Compound, Space group, Functional, Remark, Heat of formation [eV per atom]
tetragonal Sr₂TiRuO₆, "P4/mmm, no. 123", PBEsol, -, -2.61
rhombohedral YSc₃O₆, "R3, no. 146", revPBE, doubtful: it includes the strain energy of another functional's geometry, -3.36